| Formula | Space group | Method | ΔEf [eV atom⁻¹] |
|---|---|---|---|
| SbB5P6 | Cm | PET-OMAD-S (machine-learned potential) | -0.11 |